{"formula": "Ca2Ir2GaAl", "sg": "C2/c", "case": "Ru atom occupying an Ir lattice site (Ru_Ir), site fraction 1/8", "xc": "r2SCAN+SOC", "density of states within about 0.4 eV of the Fermi level [states/eV per atom]": 0.403}
{"formula": "BaAl2Se2Te2", "sg": "Cccm", "xc": "PBEsol", "computed widest gap near the Fermi level [eV]": 2.011, "computed gap between filled and empty levels [eV]": 2.011}
{"formula": "NbGa(001) surface", "sg": "I41/amd", "case": "9.8 Å thick film", "xc": "HSE06", "density of states within about 0.2 eV of the Fermi level [states/eV per atom]": 0.236}
{"formula": "NaPoSe2(001) surface", "sg": "I41/amd", "case": "11.9 Å thick film", "xc": "HSE06", "remark": "doubtful: it includes the strain energy of another functional's geometry", "surface energy [J/m2]": 0.2}